{"formula": "interstitial C near the interface of nitrided SiO2 on the polar faces of 4H-SiC", "case": "0.6 Å into the amorphous SiO2 from interface 2, the C face, (000-1), of 4H-SiC against nitrided SiO2, bonded to 1 C + 3 Si at charge +2, bonded to 1 C + 2 Si at charge -4", "xc": "HSE", "remark": "one site in one model; its depth differs with its charge", "M_tot (spin) for charge state +1 [μ_B]": 1, "d_min of the C atom (bond to C, q = +1) [Å]": 1.369, "net atomic charge on the C atom from IAO population analysis, charge state +1 [e]": -0.76, "largest Hirshfeld atomic magnetic moment, on C, in charge state +1 [μ_B]": 0.57}